Calculated properties

HSE06 hybrid DFT predicts that SnSiO$_{4}$ (I$\bar{4}$) has a magnetic moment of 0.00 Bohr magnetons per atom.
DFT-LDA gives Ti$_{5}$Rh$_{6}$Al (Immm) a magnetic moment of 0.00 Bohr magnetons per atom.
r2SCAN+rVV10 gives WC-type NbN (P$\bar{6}$m2) a magnetic moment of 0.00 Bohr magnetons per atom.
r2SCAN meta-GGA gives ScGaN2 (Pmc21) a magnetic moment of 0.00 Bohr magnetons per atom.
r2SCAN+rVV10 gives Ag$_{4}$TeS$_{5}$ (P1) a magnetic moment of 0.00 Bohr magnetons per atom.
r2SCAN+rVV10 gives MnSnI$_{4}$ (P2/c) a magnetic moment of 0.00 Bohr magnetons per atom.
r2SCAN meta-GGA gives Ni$_{6}$InAs (P4/mmm) (remark: the magnetic order is undecided) a magnetic moment of 0.04 Bohr magnetons per atom.
r2SCAN meta-GGA gives Zr$_{7}$Ta$_{8}$GaC$_{16}$ (P$\bar{1}$) a magnetic moment of 0.00 Bohr magnetons per atom.
r2SCAN meta-GGA gives Pb$_{4}$SnTeS$_{4}$ (R3m) a magnetic moment of 0.00 Bohr magnetons per atom.
HSE06 hybrid DFT gives LaMgAl$_{11}$O$_{19}$ (P6$_{3}$mc) a magnetic moment of 0.00 Bohr magnetons per atom.
r2SCANh predicts that Be$_{16}$Si$_{16}$As$_{31}$N (C2) has a magnetic moment of 0.00 Bohr magnetons per atom.
r2SCAN meta-GGA gives Nb$_{5}$As$_{4}$ (I4/m) a magnetic moment of 0.00 Bohr magnetons per atom.
DFT (PBEsol) predicts that Ru$_{5}$Rh (Cm) has a magnetic moment of 0.00 Bohr magnetons per atom.
DFT (PBEsol) gives Sr$_{5}$Tl$_{3}$ (I4/mcm) a magnetic moment of 0.00 Bohr magnetons per atom.
r2SCAN+rVV10 gives Sc11Nb3O24 (P1) a magnetic moment of 0.00 Bohr magnetons per atom.
r2SCAN meta-GGA gives Sc$_{15}$InTa$_{16}$O$_{64}$ (C2) a magnetic moment of 0.00 Bohr magnetons per atom.
r2SCAN+U gives Sr$_{4}$Mg$_{3}$BeCo$_{4}$(PO$_{4}$)$_{8}$ (P1) a magnetic moment of 0.00 Bohr magnetons per atom.
DFT-LDA predicts that ThWSi2 (Pnma) has a magnetic moment of 0.00 Bohr magnetons per atom.
r2SCAN meta-GGA predicts that BaPtSn$_{3}$ (I4mm) has a magnetic moment of 0.00 Bohr magnetons per atom.
r2SCAN meta-GGA predicts that Y$_{2}$Cu$_{2}$Zn (Immm) (remark: the magnetic order is undecided) has a magnetic moment of 0.07 Bohr magnetons per atom.
r2SCAN+rVV10 predicts that AlPO4 (I-4) has a magnetic moment of 0.00 Bohr magnetons per atom.
r2SCAN meta-GGA predicts that Fe3Ni4Ga (P4/mmm) has a magnetic moment of 1.40 Bohr magnetons per atom.
r2SCAN meta-GGA gives Ca$_{2}$MgZn$_{2}$ (Immm) a magnetic moment of 0.00 Bohr magnetons per atom.
HSE06 hybrid DFT predicts that CaYScO$_{4}$ (Pnma) has a magnetic moment of 0.00 Bohr magnetons per atom.
r2SCAN meta-GGA predicts that Hf5CuPb3 (P63/mcm) has a magnetic moment of 0.00 Bohr magnetons per atom.
r2SCAN+rVV10 gives BaCu$_{2}$Zn$_{3}$ (Cmcm) a magnetic moment of 0.00 Bohr magnetons per atom.
r2SCAN meta-GGA gives Ti$_{2}$Sn$_{3}$ (Cmce) a magnetic moment of 0.00 Bohr magnetons per atom.
r2SCAN+rVV10 gives Ag$_{16}$Sn$_{7}$IrTe$_{8}$S$_{16}$ (Fmm2) a magnetic moment of 0.00 Bohr magnetons per atom.
r2SCAN meta-GGA predicts that Ba$_{3}$IrO$_{6}$ (C2/m) has a magnetic moment of 0.00 Bohr magnetons per atom.
DFT (PBEsol) predicts that Y$_{2}$MgGe$_{2}$ (P4/mbm) has a magnetic moment of 0.00 Bohr magnetons per atom.
r2SCAN meta-GGA predicts that Re2Fe7 (P-3m1) has a magnetic moment of 1.83 Bohr magnetons per atom.
r2SCAN meta-GGA gives SmCuSb$_{2}$ (P4/nmm) (remark: 4f moments left out) a magnetic moment of 0.00 Bohr magnetons per atom.